Compound & Space group & Functional & N(E) within ~0.2 eV of EF [states/eV per atom] & Isotropic shear modulus μ (Hill approximation) [GPa] & Young's modulus (Voigt–Reuss–Hill average) [GPa] & Elastic constant C11 [GPa] & Elastic constant C12 [GPa] & Elastic constant C13 [GPa] \\
\hline
CoNi2Al3 intermetallic & P4/mmm & DFT-PBEsol & 0.505 & 88.36 & 227.6 & 253.4 & 135.2 & 151.4 \\